Computed values

Crystal, Space group, System, Method, Electron affinity [eV]
Zr₂TiO₆, P4₂/mnm, "(101) face, thickness t = 8.5 Å", DFT-LDA, 4.31
CaCu₂GeS₄, I4̄2m, "(100) face, thickness t = 14.5 Å", GGA-PBEsol, 3.86
Mg₂Cd₃SeTe₄, R3m, "(112̄0) face, thickness t = 9.0 Å", HSE, 3.60
strontium monosulfide (SrS), -, "film with its surfaces parallel to the (001) planes, thickness ≈ 15 Å, Cd substituted for the outermost Sr", LAK, 5.20
ordered Ba₂Si₀.₅Ge₀.₅, R3̄m, "(112̄0) face, thickness t = 5.5 Å", GGA-PBEsol, 2.12
BSe, -, "Al substituting for B in a sheet, 1 in 32", r2SCAN+D3(BJ)-ATM, 2.96
Na₃GaI₄, I4/mmm, "(100) face, thickness t = 16.0 Å", WC, 2.43
K2NiF4-type calcium orthosilicate, -, "(100) face, thickness t = 5.3 Å", HSE, 1.53
BaAgSbSe₃, P2₁/m, "(010) face, thickness t = 12.7 Å", r²SCAN, 3.33
In4AlP2Sb3, Imm2, "(010) surface, 8.8 Å film", GGA-PBEsol, 4.14
CdZn₂STe₂, Imm2, "(100) face, thickness t = 12.6 Å", GGA-PBEsol, 3.91
Cd₂HgTe₃, Pmn2₁, "(100) face, thickness t = 4.6 Å", GAM, 3.50